BEEF-vdW on rev-vdW-DF2 geometries gives an ordered monolayer of the phosphonic acid C11H26NO3P (R-PO(OH)2 → RPO3H* + H*, R = 11-aminoundecyl, H* on a surface anion) on clean AlN(10-10) surface (4.32 molecules/nm², 2 per cell) (remark: this kind of calculation missed its lab check; such changes were mostly too negative; protons moved, so the layer isn't quite the equation's product; the molecules pull a cation off the surface, and may etch it) a work function shift ΔΦ on coating (vacuum-level step, excluding band bending) of -1.49 eV.